1. free pair of neutral hydrogen and iridium atoms, ΔE = E$_{pair}$ − ΣE_atom, lowest electronic state identified: scalar-relativistic CCSD(T) (remark: not checked against measurements) pair potential V(r) at r = 0.07 Å 8346.0 eV, pair potential V(r) at r = 0.1 Å 4749.6 eV, pair potential V(r) at r = 0.125 Å 3247.4 eV, pair potential V(r) at r = 0.15 Å 2320.3 eV, pair potential V(r) at r = 0.2 Å 1286.6 eV, pair potential V(r) at r = 0.25 Å 782.3 eV
2. an isolated pair of neutral Zn and Sb atoms, lowest electronic state found, relative to the separate atoms: scalar-relativistic LDA (remark: not checked against measurements) pair potential V(r) at r = 1.3 Å 40.96 eV, pair potential V(r) at r = 1.4 Å 26.16 eV, pair potential V(r) at r = 1.5 Å 16.63 eV, pair potential V(r) at r = 1.6 Å 10.40 eV, pair potential V(r) at r = 1.8 Å 3.603 eV, pair potential V(r) at r = 2 Å 0.729 eV
3. free pair of neutral lithium and xenon atoms, ΔE = E$_{pair}$ − ΣE_atom, lowest electronic state identified: scalar-relativistic MP2 (remark: not checked against measurements) pair potential V(r) at r = 1.5 Å 9.085 eV, pair potential V(r) at r = 1.6 Å 6.459 eV, pair potential V(r) at r = 1.8 Å 3.233 eV, pair potential V(r) at r = 2 Å 1.623 eV, pair potential V(r) at r = 2.2 Å 0.838 eV, pair potential V(r) at r = 2.4 Å 0.461 eV
4. an isolated pair of neutral Cu and As atoms, lowest electronic state found, relative to the separate atoms: scalar-relativistic r²SCAN (remark: not checked against measurements) pair potential V(r) at r = 0.25 Å 9797.2 eV, pair potential V(r) at r = 0.3 Å 6449.3 eV, pair potential V(r) at r = 0.35 Å 4292.6 eV, pair potential V(r) at r = 0.4 Å 2914.1 eV, pair potential V(r) at r = 0.45 Å 2058.0 eV, pair potential V(r) at r = 0.5 Å 1503.0 eV